Calculated properties

When monolayer WSi2N4 on VTe2 is calculated with r2SCAN+rVV10, the ideal work of separation (unrelaxed) is 0.300 J/m², the interfacial spacing is 3.60 Å, the work function Φ of the contact is 4.70 eV and the vacuum level shift on adding the 2D layer is -0.143 eV.